monoclinic hafnium dioxide (#14), pair made of the Cu interstitial and Mg incorporated on the Hf sublattice, charge 0, spin 1/2, about C1 symmetry, nucleus: Cu with 4 O at 1.90 to 1.95 Å, 1 Mg at 2.46 Å and 1 Hf at 2.65 Å, part of the defect and with the most spin by r2SCAN on HSE06 geometries (remark: transition-metal guests' couplings missed their lab check; much of the isotropic part may be the PAW potential's error; the orbital term is left out, and may be large) => isotropic hyperfine coupling constant a_iso for ⁶³Cu -330 MHz